Simulation summary

PBEsol on HSE06 geometries predicts that a Si dangling bond (backed by three O) (charge 0; spin moment 1 μB; 5.9 Å into the amorphous SiO2 from the interface; nearest its centre are Si at 0.0 Å, O at 1.6 Å and O at 1.6 Å) in a stack of nitrided SiO2/Si(001) (remark: atoms' shifts narrowly missed their lab check; one small model of the interface) has a defect-induced ΔE_B(O 1s) (initial state, averaged over 2 atoms 3.5 Å from the defect center) of -0.01 eV, a defect-induced ΔE_B(O 1s) (initial state, averaged over 3 atoms 3.6 Å from the defect center) of -0.01 eV, a change in initial-state O 1s binding energy caused by the defect at one atom 3.7 Å from its centre of 0.00 eV, a change in initial-state O 1s binding energy caused by the defect at one atom 3.8 Å from its centre of -0.02 eV and a defect-induced ΔE_B(O 1s) (initial state, averaged over 2 atoms 3.9 Å from the defect center) of 0.01 eV.
PBEsol on r2SCAN geometries predicts that interstitial Cl (2.3 Å into the amorphous HfO2 from the electrode's outer plane; nearest its centre are Cl at 0.0 Å, Ti at 2.4 Å and Hf at 2.6 Å) in a stack of TiN(001)/a-HfO2/TiN(001) (+5.2 O/nm²) (remark: atoms' shifts narrowly missed their lab check; one small model of the interface; the stack has a lower, rebuilt form; includes a wider rearrangement of the stack) has an initial-state ΔBE(O 1s) due to the defect (avg. of 2 atoms, higher ΔBE of 2 site types 3.3 Å from defect center) of 0.06 eV and a change in initial-state Ti 2p binding energy caused by the defect at one atom 3.5 Å from its centre of 0.36 eV.
PBEsol on HSE06 geometries gives an O vacancy with added 2 H (charge -2; 1.2 Å into the monoclinic HfO2 from the interface; nearest its centre are H at 0.9 Å, H at 1.2 Å and Hf at 1.7 Å) in a stack of m-HfO2(001) on a-SiO2 (remark: atoms' shifts narrowly missed their lab check; one small model of the interface) a defect-induced chemical shift of the oxygen 1s binding energy (initial state, one atom, higher-valued of 2 environments at 3.9 Å from the defect centre) of -0.45 eV.